Computed values

Compound	Symmetry	System	Theory	Remark	Binding energy (positive for attraction) [eV]
Cu	Fm-3m	W-P pair (W on Cu's site and P on Cu's site), 108-site supercell, 3.62 Å apart, on lattice sites 3.57 Å apart, sharing 4 host neighbours	RPBE on rescaled r2SCAN geometries	the same calculation in r2SCAN missed its lab check on indium's pairs in Cu and Ag	-0.089